Simulation summary

| compound | space group | theory | theoretical VBM–CBM gap [eV] |
|---|---|---|---|
| Br2 Hf1 I4 Ru1 | #12 | TPSSh | 2.2 |